1. Li2TlCa4InO8(100) surface (space group I4mm), against: TiO2: band alignment in G0W0 (on r²SCAN's bands) (remark: a learned potential puts a cut that couldn't be used 0.09 J/m² lower) E_vac − E_VBM at the G0W0 level 5.15 eV, G0W0 electron affinity 3.98 eV, G0W0 electron injection barrier from rutile TiO2 at the most stable face 0.80 eV, G0W0 valence band offset (hole barrier) from rutile TiO2 -3.02 eV, G_0W_0 min(CBO, VBO) vs. rutile TiO2 -3.02 eV
2. Cs4Na3CaSbTe3 (space group C2/m), (001) surface: band alignment in G0W0 (on r²SCAN's bands) E_vac − E_VBM at the G0W0 level 3.06 eV, G0W0 electron affinity 0.39 eV
3. cesium gallium aluminum telluride (Cs2GaAlTe4) (space group C2), (010) surface: band alignment in G0W0 (on r²SCAN's bands) (remark: about 0.4 eV less on a face of like energy) E_vac − E_VBM at the G0W0 level 5.56 eV, EA (G0W0, most stable surface) 2.45 eV
4. SmBr2F (space group R3m), (0001) surface: band alignment in G0W0 (on r²SCAN's bands) (remark: 4f levels left out) E_vac − E_VBM at the G0W0 level 9.27 eV, EA (G0W0, most stable surface) 2.91 eV
5. potassium indium selenide (KInSe2) (space group I4/mcm), (110) surface: band alignment in G0W0 (on r²SCAN's bands) (remark: about 2.3 eV more on a face of like energy) E_vac − E_VBM at the G0W0 level 4.74 eV, EA (G0W0, most stable surface) 1.55 eV
6. Be(HCO3)2(001) surface (space group C2/c): G0W0@r²SCAN, with the vacuum from r²SCAN E_vac − E_VBM at the G0W0 level 10.69 eV, G0W0 electron affinity 0.01 eV
7. Tm7P3S6 (space group P-31m), (2-1-12) surface, against: TiO2: band alignment in G0W0 (on r²SCAN's bands) (remark: 4f levels left out) E_vac − E_VBM at the G0W0 level 5.49 eV, G0W0 electron affinity 4.10 eV, G0W0 valence band offset (hole barrier) from rutile TiO2 -2.67 eV, G_0W_0 min(CBO, VBO) vs. rutile TiO2 -2.67 eV
8. hexagonal GeSb4Te7 (space group P-3m1), (0001) surface: band alignment in G0W0 (on r²SCAN's bands) E_vac − E_VBM at the G0W0 level 5.12 eV, EA (G0W0, most stable surface) 4.54 eV
9. Cd5(SH)S4Cl(010) surface (space group Pmn21): band alignment in G0W0 (on r²SCAN's bands) E_vac − E_VBM at the G0W0 level 8.63 eV, G0W0 electron affinity 5.99 eV
10. KSi (space group I41/acd), (112) surface: band alignment in G0W0 (on r²SCAN's bands) E_vac − E_VBM at the G0W0 level 3.19 eV, EA (G0W0, most stable surface) 0.98 eV
11. InHF2 (space group Pnma), (100) surface: band alignment in G0W0 (on r²SCAN's bands) E_vac − E_VBM at the G0W0 level 9.12 eV, EA (G0W0, most stable surface) 4.41 eV
12. Ra2P2S6(0001) surface (space group P-3m1): band alignment in G0W0 (on r²SCAN's bands) E_vac − E_VBM at the G0W0 level 6.58 eV, G0W0 electron affinity 2.96 eV